compound & system & method & remark & first vertical ionization energy [eV] & IP_ad [eV] & VEA [eV] & adiabatic electron affinity (EA_a) [eV] & vertical detachment energy of the anion [eV] \\
\hline
gaseous SeO2(OH) & name: hydroxodioxoselenium & r2SCAN-D4//ωB97X-D3(BJ) & not checked against measurements & 11.09 & 10.38 & 3.09 & 3.64 & 3.85 \\